DFT results

Q: What does DFT (LDA) give for one monolayer of PbSnS$_2$ in the SnS structure type, oriented with Sn,S above and Pb,S below (relaxed from a polar start) (remark: not checked against measurements)?
A: The effective charge per metal atom averaged over the polar displacement is 4.9 e.